- Ag3VSeS3 (R3m): r2SCAN and r2SCAN+rVV10 (remark: signs depend on the cell's orientation) ionic contribution to the electro-optic coefficient r33 -0.01 pm/V, ionic contribution to the electro-optic coefficient r13 0.03 pm/V, ionic contribution to the electro-optic coefficient r22 -0.02 pm/V, ionic contribution to the electro-optic coefficient r51 -0.24 pm/V
- AlBa₂O₅Y (P2₁/c): DFT (r2SCAN) average self-force constant of Ba 100 N/m, average self-force constant of Y 251 N/m, average self-force constant of Al 444 N/m, average self-force constant of O 173 N/m